First-principles data

Calculations on a pair made of a C vacancy and a H interstitial in C [Fd-3m] (charge 0, spin 3/2, about C3v symmetry, nucleus: C with 1 H at 1.12 Å and 3 C at 1.52 Å, 2.73 Å from the atom with the most spin) with DD-PBE0 on HSE06 geometries (remark: a state with opposed spins is lower; not HSE06's ground state) yield an isotropic HFCC for ¹³C of 29.1 MHz, a dipolar part of the ¹³C hyperfine interaction, (A∥ − A_iso)/2 of 6.49 MHz and a N↑ − N↓ in the atom's Voronoi cell of 0.112 electrons.
With transition-state theory on rev-vdW-DF2//r2SCAN+rVV10 (no better than guessing on published processes), we obtain for the initial uptake of tetrakis(dimethylamido)hafnium after the inhibitor 3-hexyne (100 Pa; a layer with a one-molecule gap in each cell wherever it stays) on clean W(110) vs. a-Si3N4 bearing 4.3 NH2/nm² and 4.3 NH/nm² (precursor partial pressure 10 Pa) (remark: this method missed its lab check on sticking probabilities; first steps on ideal surfaces, not a film's selectivity; one patch of a glass that a learned potential made; the slab has a lower form; this approach missed its lab check on selectivity; uptake on W(110) is rough) a log10 of the uptake selectivity for W(110) over Si3N4 (ratio of rates) at 150 °C of -6.9, a log10 of the uptake selectivity for W(110) over Si3N4 (ratio of rates) at 250 °C of -5.6 and a log10 of the uptake selectivity for W(110) over Si3N4 (ratio of rates) at 350 °C of -4.7.
With DFT-HSE06, we obtain for substitutional W on the Ga site in beta-Ga2O3 (4i lattice site, nearest-neighbour shell of 6 O atoms, mean separation 2.00 Å) a nearest-neighbor W-O distance (charge state 0) of 2.07 Å and an off-center displacement of W (charge state 0) of 0.05 Å.
With DFT-HSE06, we obtain for a pair made of substitutional Zr on the Hf site and an O vacancy defect in m-HfO2 (O site with 3 Hf ligands, mean bond length 2.08 Å, net spin moment 0 μB when the charge is +2 and 1 μB when it is +1) (remark: the host also self-traps holes; such energies were too low in their lab check) a vertical transition energy for radiative hole capture, initial charge state +1 of 2.38 eV and a vertical hole photoionization energy of the defect in charge state +2 of 4.80 eV.
Calculations on an In atom (neighbours O at 2.09, 2.09, 2.11, 2.19 and 2.24 Å; nearest metal Zn at 3.09 Å; 2.74 Å from the defect) at interstitial H (charge 0; as unbonded H; nearest metals Zn at 2.3 Å, Ga at 2.5 Å, Zn at 2.7 Å, Ga at 2.7 Å and In at 2.7 Å) in a-In–Ga–Zn–O with cation ratio In:Ga:Zn = 1:2:1 with LAK on r2SCAN geometries (remark: a learned potential made the glass; the isotropic part lacks core polarization; this form is never the stable one in HSE06) yield an isotropic part of the ¹¹⁵In hyperfine tensor of -71.4 MHz, a weakest principal hyperfine coupling to the indium-115 nucleus of -69.7 MHz, a ¹¹⁵In HFCC (intermediate-magnitude principal component) of -71.6 MHz and a strongest principal hyperfine coupling to the indium-115 nucleus of -72.8 MHz.
Calculations on thermal ALD of Ru on Ru(0001) from Ru(dmpd)2, then NH3, then H2 (doses: 10 Pa for 2 s then 100 Pa for 10 s then 100 Pa for 10 s, with 5 s purges, dmpd: 2,4-dimethylpentadienyl) with a mean-field microkinetic model on rev-vdW-DF2 (worse than guessing on published processes) (remark: this model missed its lab check; the model has no sink for the precursor's carbon, so any that stays limits growth; no growth of Ru, with solid C favoured; that may be false, as this functional puts deposition too far uphill; not yet steady) yield a net growth per cycle of ruthenium at a deposition temperature of 100 °C of 0.061 atoms/nm².
Calculations on the reaction C2H5* → CH3* + CH2* on Si-terminated tetragonal WSi2(112) with harmonic transition-state theory on RPBE//rev-vdW-DF2 yield a decadic logarithm of the forward rate coefficient in s⁻¹ at 200 °C of -15.4, a decadic logarithm of the forward rate coefficient in s⁻¹ at 300 °C of -10.5 and a decadic logarithm of the forward rate coefficient in s⁻¹ at 400 °C of -7.0.
Calculations on substitutional Ti on the Zr site in lead zirconium oxide (PbZrO3) [Pbam] with DD-RSH-CAM (remark: this charge state isn't settled) yield a nearest-neighbor Ti-O distance (charge state -3) of 1.98 Å and an off-center displacement of Ti (charge state -3) of 0.06 Å.
Calculations on the reaction N-SiH2(NEt2)* + H → N-SiH(NEt2)* + H2 (hydrogen abstraction by a radical; following N-H* + SiH2(NEt2)2 → N-SiH2(NEt2)* + HNEt2; the grafted Si is bonded to one NH of the surface) on β-Si3N4(0001) terminated with 6.0 NH2 and 6.0 NH groups per nm² (cell area 1.50 nm²) with HSE06-D3(BJ)//r2SCAN+rVV10 (remark: not checked against measurements) yield an energy of reaction ΔEr (reactants and products both separated) of -0.58 eV, a pre-desorption reaction energy E_rxn (vs. separated reactants) of -0.67 eV and an E_des of the gas-phase product of 0.09 eV.
With r2SCAN-D4//ωB97X-D3(BJ), we obtain for gaseous Ga(allyl) (name: (allyl)gallium) (remark: not checked against measurements) a vertical ionization energy of 7.82 eV and an IE_ad of 7.29 eV.
Calculations on a Zr atom (in C6H18N3Zr; bonded to 3 N, and to Si of the surface) of the adsorbed product of the step Si-H* + Zr(NMe2)4 → Si-Zr(NMe2)3* + HNMe2 on Si(100)-(2×1), with one H on each dimer atom (coverage 0.85 per nm²) with PBEsol ΔSCF on r2SCAN+rVV10 geometries (remark: not checked against measurements; the product may have lower forms; less sure for a transition metal in a compound) yield a core-level Zr 3d5/2 binding-energy shift (relative to Zr bonded to 4 N in gaseous Zr(NMe2)4) of -0.09 eV.
Calculations on C on Al's site next to Si on Al's site in α-Al2O3 [R-3c] (charge 0, C3 symmetry, atom: the defect's Si, with 6 O as neighbours) with DFT-r2SCAN yield an on-site force constant along the stiffest axis (all other atoms fixed) of 29.5 eV/Å², an on-site force constant along the intermediate principal axis (all other atoms fixed) of 29.4 eV/Å² and a lowest eigenvalue of the single-atom Hessian (all other atoms frozen) of 23.0 eV/Å².